DFT results

GGA-PBEsol predicts that BaCaZnSb2 in Cmc21 has a minimum optical phonon frequency ω_min at the Γ point (imaginary modes negative) of 50.06 1/cm.
PET-OMat-S (machine-learned potential) gives Ge2SnS2Se in P3m1, no. 156 a minimum optical phonon frequency ω_min at the Γ point (imaginary modes negative) of 48.54 1/cm.
PBEsol+SOC predicts that TiHfO4 in I41/a, no. 88 has a minimum optical phonon frequency ω_min at the Γ point (imaginary modes negative) of 126.2 1/cm.
r²SCAN predicts that CaSr3S4 in P4/mmm (+3% biaxial strain in the (100) plane, other dimensions held) has a minimum optical phonon frequency ω_min at the Γ point (imaginary modes negative) of 63.49 1/cm, a mean electronic dielectric constant ε_∞ of 4.252 and a n_∞ (orientational average) of 2.062.
PET-OMat-S (machine-learned potential) predicts that CoPd7 in Fm-3m has a minimum optical phonon frequency ω_min at the Γ point (imaginary modes negative) of 66.09 1/cm.
PET-OMAD-S (machine-learned potential) gives Y2CuSn in P4/mmm a minimum optical phonon frequency ω_min at the Γ point (imaginary modes negative) of 23.66 1/cm.
GGA-PBEsol predicts that Ge2Si3C3 in P3m1, no. 156 (+3% shear strain between [11-20] and [1-100]) has a minimum optical phonon frequency ω_min at the Γ point (imaginary modes negative) of 44.07 1/cm.
HSE gives Cd5ZnSSe5 in R3, no. 146 (+1% biaxial strain in the (0001) plane, other dimensions held) a minimum optical phonon frequency ω_min at the Γ point (imaginary modes negative) of 41.18 1/cm.
rVV10 gives OF2 in I41/amd, no. 141 (at 0.5 GPa) a minimum optical phonon frequency ω_min at the Γ point (imaginary modes negative) of 25.98 1/cm.
PET-MAD-S 1.6 (machine-learned potential) gives CdHg3Te4 in Amm2, no. 38 (+1.8% shear strain between [001] and [100]) a minimum optical phonon frequency ω_min at the Γ point (imaginary modes negative) of 13.24 1/cm.
GGA-PBEsol gives Cs2SnCl2I2 in I4/mmm, no. 139 (+0.8% biaxial strain in the (100) plane) a minimum optical phonon frequency ω_min at the Γ point (imaginary modes negative) of 24.83 1/cm.
GGA-PBEsol gives alpha′-Ag3In in Pm-3m, no. 221 (+1.8% shear strain between [110] and [001]) a minimum optical phonon frequency ω_min at the Γ point (imaginary modes negative) of 96.39 1/cm.